crystal & symmetry & theory & remark & formation energy [eV/atom] & measured \\
\hline
ZrRuFeSn & F-43m & PBEsol & - & -0.43 & - \\
IrCo2NiGa4 & R-3m & r2SCAN & - & -0.31 & - \\
IrSi & P2₁/c & r²SCAN+SOC & doubtful: it includes the strain energy of another functional's geometry & -0.64 & IrSi (Pnma): formation enthalpy -133.89 kJ/mol \\
BaNiGe₂ & R-3m & HSE06 & doubtful: it includes the strain energy of another functional's geometry & -0.52 & - \\